First-principles data

Zr2PdAl3 (R-3m); r2SCAN; energy width ΔE of the hyperbolic window: 0.00 eV; average interband contribution to Im(ε) in the 800–2500 nm range: 35
Ti2Nb6Ru (C2/m); r2SCAN; energy width ΔE of the hyperbolic window: 0.00 eV; average interband contribution to Im(ε) in the 800–2500 nm range: 64
TiPd6Zn5 (P2/m); r2SCAN; energy width ΔE of the hyperbolic window: 0.00 eV; average interband contribution to Im(ε) in the 800–2500 nm range: 38
Sr4RhCuZn2 (P-6m2); r²SCAN+rVV10; energy width ΔE of the hyperbolic window: 0.00 eV; average interband contribution to Im(ε) in the 800–2500 nm range: 26
La6GaAl2 (Immm); r2SCAN; energy width ΔE of the hyperbolic window: 0.00 eV; average interband contribution to Im(ε) in the 800–2500 nm range: 44
Y5P4Se (C2/m); r2SCAN; energy width ΔE of the hyperbolic window: 0.00 eV; average interband contribution to Im(ε) in the 800–2500 nm range: 0.30
ScZr3Al2 (Pnma); r2SCAN; energy width ΔE of the hyperbolic window: 0.00 eV; average interband contribution to Im(ε) in the 800–2500 nm range: 43
Sc3Cu2Au (P4/mmm); r2SCAN; energy width ΔE of the hyperbolic window: 0.00 eV; average interband contribution to Im(ε) in the 800–2500 nm range: 22
YMg3Pd2 (P6/mmm); r2SCAN; energy width ΔE of the hyperbolic window: 0.00 eV; average interband contribution to Im(ε) in the 800–2500 nm range: 36
Ca2Pd3Sb (R-3m); r2SCAN; energy width ΔE of the hyperbolic window: 0.00 eV; average interband contribution to Im(ε) in the 800–2500 nm range: 35
CaAg9Sn2 (R-3m); r2SCAN; energy width ΔE of the hyperbolic window: 0.00 eV; average interband contribution to Im(ε) in the 800–2500 nm range: 56
Y2PtAl6 (P-3m1); r2SCAN; energy width ΔE of the hyperbolic window: 0.00 eV; average interband contribution to Im(ε) in the 800–2500 nm range: 40
Pt5InSi (P4/mmm); r2SCAN; energy width ΔE of the hyperbolic window: 0.00 eV; average interband contribution to Im(ε) in the 800–2500 nm range: 37
Mg3Pt (P63/mmc); r2SCAN; energy width ΔE of the hyperbolic window: 0.00 eV; average interband contribution to Im(ε) in the 800–2500 nm range: 26
CaAg5Ga7 (Imm2); r2SCAN; energy width ΔE of the hyperbolic window: 0.00 eV; average interband contribution to Im(ε) in the 800–2500 nm range: 75
ZrTa5C6 (C2/m); r2SCAN; energy width ΔE of the hyperbolic window: 0.00 eV; average interband contribution to Im(ε) in the 800–2500 nm range: 15